K₂Ag₂GeSe₄ in P2/c, no. 13
functional: r²SCAN+rVV10
total magnetic moment per atom: 0.00 μ_B/atom

K₄TlI₅ in C222₁, no. 20
functional: PBE
total magnetic moment per atom: 0.00 μ_B/atom

Na₂C₂ in P4₂/mnm, no. 136
functional: r²SCAN
total magnetic moment per atom: 0.00 μ_B/atom

LiMo₃S₃ in P6₃/m, no. 176
functional: r²SCAN
total magnetic moment per atom: 0.00 μ_B/atom

Cs₂PbSn in C2, no. 5
functional: r²SCAN+rVV10
total magnetic moment per atom: 0.00 μ_B/atom

Na₆PdAu₂ in Immm, no. 71
functional: PBE
total magnetic moment per atom: 0.00 μ_B/atom

NaTl₂In in Fm3̄m, no. 225
functional: r²SCAN
total magnetic moment per atom: 0.00 μ_B/atom

CuPtO3 in Cmmm
functional: PBE
total magnetic moment per atom: 0.00 μ_B/atom

GdNi₂RhB in P4/mmm, no. 123
functional: r²SCAN
total magnetic moment per atom: 1.47 μ_B/atom

NaBa₁₁Nd₆Zn₃₆ in Imm2, no. 44
functional: r²SCAN
remark: 4f moments left out
total magnetic moment per atom: 0.00 μ_B/atom

Hg3O2 in P-1
functional: PBEsol
total magnetic moment per atom: 0.00 μ_B/atom

Hf₅Mn₆Fe₄ in I4₁/a, no. 88
functional: r²SCAN
total magnetic moment per atom: 0.78 μ_B/atom

ThMnRhP2 in P42/mmc
functional: r²SCAN
total magnetic moment per atom: 0.00 μ_B/atom

Ta3W3Ge2 in R32
functional: r²SCAN
total magnetic moment per atom: 0.00 μ_B/atom

CeCo₂Si₂ in I4/mmm, no. 139
functional: PBE
total magnetic moment per atom: 0.00 μ_B/atom

Ca₃Cu₂Pb₂As₄ in P3̄m1, no. 164
functional: r²SCAN+rVV10
total magnetic moment per atom: 0.00 μ_B/atom

Mn₂FeNi in P4/mmm, no. 123
functional: r²SCAN
total magnetic moment per atom: 0.48 μ_B/atom

perovskite KNiF3 in Pm-3m
functional: r²SCAN+rVV10
total magnetic moment per atom: 0.00 μ_B/atom

Y3TaO7 in C2221
functional: r²SCANh
total magnetic moment per atom: 0.00 μ_B/atom

Sr₂InTaO₆ in Fm3̄m, no. 225
functional: HSE06
total magnetic moment per atom: 0.00 μ_B/atom

Li₃H(NH₂)₂ in C2, no. 5
functional: HSE06
total magnetic moment per atom: 0.00 μ_B/atom

PrSbTe in P4/nmm
functional: r²SCAN
remark: 4f moments left out
total magnetic moment per atom: 0.00 μ_B/atom

Be₂C₃N₆H₃(NH₂) in P1, no. 1
functional: PBE
total magnetic moment per atom: 0.00 μ_B/atom

Tl₆PoO₁₂ in R3̄, no. 148
functional: r²SCAN
total magnetic moment per atom: 0.00 μ_B/atom